T-phase (P42/nmc) HfO₂ (112) film with 8 layers of metal ions and vacuum on both sides, top and bottom surfaces each with 2 H₂O added per 36 Å², Miller indices of the 3.6 × 3.6 × 5.2 Å cell by r2SCAN+rVV10 (remark: not checked against measurements; it may have no barrier to the lower form; only metastable) => effective coordination number (ECN) in cation layer 1 from the surface, top and bottom averaged 5.9
isolated slab with 6 metal-atom layers built from bulk antipolar Pbca Hf₀.₅Zr₀.₅O₂ in the (010) orientation, 10.0 × 5.2 × 5.1 Å cell setting, Hf/Zr ordered in alternate layers, substitutional NH on 2 O site(s) per 51 Å² of each surface by r2SCAN+rVV10 (remark: not checked against measurements; sensitive to the arrangement of H) => effective CN in cation plane 1, counted from the surface of higher vacuum energy 5.5, effective CN in cation plane 2, counted from the surface of higher vacuum energy 6.7, effective CN in cation plane 3, counted from the surface of higher vacuum energy 6.8, effective CN in cation plane 4, counted from the surface of higher vacuum energy 6.8, effective CN in cation plane 5, counted from the surface of higher vacuum energy 6.7, effective CN in cation plane 6, counted from the surface of higher vacuum energy 5.5